DFT results

According to PET-OMAD-S (machine-learned potential), YSc2In3N6 (P3m1) has an elastic tensor component C44 of 84.81 GPa, a Poisson's ratio (Voigt–Reuss–Hill average) of 0.263, a longitudinal sound speed in the polycrystalline material of 6.763 km/s, a transverse wave speed c_T in a polycrystalline solid of 3.833 km/s and a Debye characteristic temperature from elastic data of 548.7 K. At the rigid-ion Morse (force field) level, Ca2ZrSnO6 (Pmm2) (remark: without LO-TO splitting) shows a highest optical phonon frequency at Γ of 968 cm^-1.